Calculated properties

According to r2SCAN with semicore states, an O atom (bonded to 1 Ga and 2 Zn at 1.87 to 1.95 Å) in amorphous gallium-zinc oxide (2:1 Ga:Zn) (defect-free, quenched sample 8) (remark: such values missed their lab check; a learned potential made the glass) has a quadrupole coupling C_Q of ¹⁷O of 5.19 MHz.
According to r2SCAN+rVV10 on rescaled rev-vdW-DF2 geometries, oxygen ingress at the stepped (211) face of iridium (the most weakly bound atom of an adsorbed layer of 5.5 O atoms/nm² (4 per cell), with the others left on the surface, from its most stable site up to 2.15 Å deep to that 2.15 to 4.3 Å deep) (remark: not checked against measurements) has an overall barrier (without zero-point energy) of 3.45 eV.
At the RPBE//rev-vdW-DF2 level, the CH2C(CH2)NC(CH2)N* → CH2C(CH2)N* + CH2CN* step on the Ni/Si-terminated NiSi(010) slab (bulk axes ordered b < a < c) (remark: not checked against measurements; the surface itself rearranges) shows a reaction energy (each species adsorbed separately) of -0.25 eV.
At the ωB97X-D3(BJ) level, the pre-reactive complex for the protonolysis reaction BBr3 + CH3CH2OH → BBr2OCH2CH3 + HBr in the gas phase (singlet) shows an entropy at 298 K and 1 bar relative to the separated reactants of -161.1 J/(mol K) and a total Hirshfeld charge on the first reactant's atoms of -0.38 e.